Computed values

trigonal Ta₂HfKN₄ (P3̄m1), (0001) surface
functional: GGA-PBEsol
work function Φ: 2.2 eV

monoclinic AlRuFe₂Sc₂ (C2/m), (310) surface
functional: r²SCAN
work function Φ: 3.8 eV

cubic Pt₄ThK (F4̄3m), (100) surface
functional: r²SCAN
work function Φ: 2.5 eV

orthorhombic GeTe₃ (Pmm2), (010) surface
functional: r2SCAN+rVV10
work function Φ: 4.4 eV

AlB2-type LuB₂, (101̄1) surface
functional: r²SCAN
work function Φ: 3.6 eV

CrB-type AlHf, (010) surface
functional: r²SCAN
work function Φ: 4.7 eV

Ti2V2AlC3 (P63/mmc), (10-12) surface
functional: r²SCAN
work function Φ: 3.8 eV

AgPSe (Pnma), (100) surface
functional: r²SCAN
work function Φ: 4.6 eV